compound; case; method; remark; areal density of contacts between zirconium in the film and platinum in the electrode [per nm²]; shortest contact distance between film Zr and electrode Pt atoms [Å]; ⟨d⟩ of Zr(film)–Pt(electrode) contacts [Å]
a shorted capacitor of polar (Pca21) Hf0.5Zr0.5O2 (001) between Pt(111) electrodes; 8 cation planes thick, ordered alloy, fcc Pt strained to fit the film, abrupt single-domain model, polarization counted from cubic fluorite, at the interface that the polarization points toward; r2SCAN+rVV10; "not checked against measurements; the electrode is strained by up to 5.7%; an electrode reconstructed"; 15.1; 2.97; 3.01